{"formula": "ErNiSn", "sg": "Pnma", "case": "(100) face, treated as non-magnetic", "xc": "DFT (r2SCAN)", "work function [eV]": 2.73}
{"formula": "KPd2Pb2", "sg": "I4/mmm", "case": "(105) face", "xc": "DFT (r2SCAN)", "remark": "perhaps lowered by a distortion", "surface energy [J/m2]": 0.40}